DFT results

Task: estimate the PBEsol result for orthorhombic Co₅B₂ (cobalt boride) (space group Cmmm).
Answer: DOS within ~0.2 eV of EF 1.016 states/eV per atom, spin polarization near EF -46.26 %, maximum local spin moment 1.549 μB, MAE (positive for easy axis) 0.091 meV/atom, MAE per unit volume (positive for easy-axis anisotropy) 1.664 MJ/m³ and atomic orbital magnetic moment (most magnetic element) 0.049 μB

Q: What does HSE06 give for tetragonal Ir-Pd compound Ir₅Pd (space group P4/mmm) (in the unit cell of Pt₅Pd)?
A: The DOS within ~0.2 eV of EF is 0.842 states/eV per atom, the Hill shear modulus is 149.0 GPa, the Young's modulus (Voigt–Reuss–Hill average) is 369.6 GPa, the c11 is 412.3 GPa, the c12 is 132.5 GPa and the c13 is 163.9 GPa.

Task: estimate the r2SCAN+rVV10 result for monoclinic CoPtNi₂Si₄ (cobalt platinum nickel silicide) (space group Pm).
Answer: DOS within ~0.2 eV of EF 0.258 states/eV per atom

Task: estimate the PBEsol result for tetragonal Nb-Au compound Nb₃Au₂ (space group I4/mmm) (+3% uniaxial deformation along [001]).
Answer: DOS within ~0.2 eV of EF 0.704 states/eV per atom, strain energy 8.301 meV/atom and stress along the uniaxial loading direction (positive for tension) 4.867 GPa

Task: estimate the PBEsol result for hexagonal Sr-Ni-Ag compound Sr₂NiAg (space group P6₃/mmc).
Answer: DOS within ~0.2 eV of EF 0.744 states/eV per atom, Hill shear modulus 9.66 GPa, Young's modulus (Voigt–Reuss–Hill average) 25.69 GPa, c11 56.47 GPa, c12 32.38 GPa and c13 10.33 GPa

Task: estimate the PBEsol result for 1T-PtSe₂.
Answer: DOS within ~0.2 eV of EF 0.234 states/eV per atom and average Fermi velocity 3.708 10⁵ m/s

Task: estimate the r2SCAN result for tetragonal K₂HfTaO₆ (potassium hafnium tantalum oxide) (space group P4/mmm).
Answer: DOS within ~0.2 eV of EF 0.532 states/eV per atom, Hill shear modulus 104.5 GPa, Young's modulus (Voigt–Reuss–Hill average) 262.2 GPa, c11 306.9 GPa, c12 150.7 GPa and c13 72.44 GPa

Q: What does r2SCAN give for tetragonal Co₂GaHf₂Pt₂Zn (space group P-4m2) (+2.25% strain along [110], no Poisson relaxation)?
A: The DOS within ~0.2 eV of EF is 0.237 states/eV per atom, the spin polarization near EF is 92.48 % and the maximum local spin moment is 1.500 μB.

Q: What does LAK give for tetragonal Mg-Sc-Ag compound Mg₄ScAg₅ (space group P4/mmm)?
A: The DOS within ~0.2 eV of EF is 0.383 states/eV per atom.

Task: estimate the rMS-RPBEl result for tetragonal HfRh₄In₂Si (hafnium rhodium indium silicide) (space group P4/mmm).
Answer: DOS within ~0.2 eV of EF 0.457 states/eV per atom

Q: What does rSCAN give for orthorhombic BNTi₂ (space group Cmcm)?
A: The DOS within ~0.2 eV of EF is 0.358 states/eV per atom.

Q: What does MS2 give for HfSi3C2Ge2 (space group P-4m2)?
A: The DOS within ~0.2 eV of EF is 0.318 states/eV per atom.

Task: estimate the r2SCAN result for tetragonal La-Bi compound LaBi (space group P4/mmm) (at p = 3 GPa).
Answer: DOS within ~0.2 eV of EF 0.383 states/eV per atom

Q: What does HSE06 give for trigonal S₄Sn₃Te₂ (space group P-3m1)?
A: The DOS within ~0.2 eV of EF is 0.177 states/eV per atom.

Task: estimate the LDA result for monoclinic Sr₂FeNbO₆ (strontium iron niobium oxide) (space group C2/m) (+2.4% uniaxial deformation along [010]) (remark: not the ground state).
Answer: DOS within ~0.2 eV of EF 0.339 states/eV per atom, spin polarization near EF 0.74 % and maximum local spin moment 3.533 μB

Task: estimate the WC result for tetragonal Sr-Ni-Ga compound SrNiGa₆ (space group P4/mmm).
Answer: DOS within ~0.2 eV of EF 0.283 states/eV per atom